Formula; System; Theory; Remark; Activation energy in the easiest direction minus the bulk value [eV]; Segregation-corrected activation energy difference, Q_gb + E_seg − Q_bulk (easiest direction) [eV]
diffusion of Pt along the Cu(111)–β-Si3N4(0001) coincidence boundary; near-coincidence 9:1 cell, rotated through 0°, Si3N4 layer under -0.3% and -0.3% in-plane strain; r²SCAN; "this method missed its lab check; an idealized interface; may depend on the cell's width"; -0.26; -0.43
Cl migration along a Σ3 [1-10](112) symmetric tilt boundary of bcc-W; -; RPBE; "the same calculation in r2SCAN missed its lab check; may depend on the cell's width; metastable, as the host can rebuild around the defect"; -0.60; -1.36
S diffusion along the coincidence interface between Cu (111) and the O-terminated (0001) face of α-quartz SiO2; near-coincidence 4:1 cell, rotated through 0°, SiO2 layer under 2.8% and 2.8% in-plane strain; PBEsol; "the same calculation in r2SCAN missed its lab check; an idealized interface; may depend on the cell's width"; -0.29; -1.49